First-principles data

Within HSE06-D3(BJ)//r²SCAN+rVV10 with a CCSD(T) cluster correction, the etch step (*O)2Si(OH)2 + H2O(g) → (*O)Si(OH)3 + *OH (H2O breaking the Si-O back bond, with a neighbouring group of the surface as the proton's relay; once the site has reacted with 1 H2O) on low quartz SiO2(10-10) with 7.6 vicinal silanols per square nanometre (1.31 nm² slab model) (remark: r2SCAN+rVV10 missed its lab check on barriers; a higher saddle may lie on the way) is found to have an activation barrier relative to the adsorbed reactants of 1.86 eV, an energy of the transition state with respect to the infinitely separated reactants of 1.27 eV and a reverse activation energy of 1.18 eV. The etch step (*Ge)(*GeH)2Ge• + BCl3(g) → (*Ge)(*GeH)2GeCl + BCl2(g) (the dangling bond taking Cl from BCl3) on Ge(110), with one H on each top Ge atom (1.36 nm² cell) was studied in RPBE//r²SCAN+rVV10 (remark: r2SCAN+rVV10 missed its lab check on barriers; semilocal DFT tends to lower or remove radicals' barriers), where its activation barrier relative to the adsorbed reactants equals 1.48 eV, its energy of the transition state with respect to the infinitely separated reactants equals 1.68 eV and its largest forward energy span between any two states of the reaction profile, including desorption equals 1.68 eV. The reaction PCl3(g) → PCl2* + Cl* (dissociative adsorption; PCl2 goes to the Si adatom and Cl to the Si rest atom) at an adatom and the nearest rest atom (bare Si and bare Si) on clean Si(111)-2×2 with adatoms (1.54 nm² cell) was studied in r²SCAN+rVV10 (remark: this method missed its lab check on barriers), where its activation barrier relative to the adsorbed state equals 0.21 eV, its ETS − E(separated reactants) equals -0.34 eV, its reverse activation energy equals 2.39 eV and its energetic span of the reaction path (largest rise from any state to a later one) equals 0.21 eV. Within HSE06-D3(BJ)//r²SCAN+rVV10 with a ωB97M-V cluster correction, the reaction Si-N-H* + Si2Cl6 → Si-N-Si(SiCl3)Cl2* + HCl (next cycle's ligand exchange; following N-H* + SiCl4 → N-SiCl3* + HCl and then N-SiCl3* + NH3 → N-SiCl2(NH2)* + HCl and then N-SiCl2(NH2)* + NH3 → N-SiCl(NH2)2* + HCl and then N-SiCl(NH2)2* + NH3 → N-Si(NH2)3* + HCl; the grafted Si is bonded to one NH of the surface; SiCl3 = trichlorosilyl) on β-Si3N4(0001) functionalized with 6.0 NH2 and 6.0 NH per square nanometer (lateral cell size 1.50 nm²) (remark: r2SCAN+rVV10 missed its lab check on barriers) is found to have an energy barrier relative to the adsorbed reactants of 0.47 eV, a barrier height measured from the separated reactants of -0.66 eV, a reverse activation energy relative to the adsorbed products of 0.16 eV and a maximum rise in energy from any state to a later one on the full reaction and desorption profile of 0.64 eV.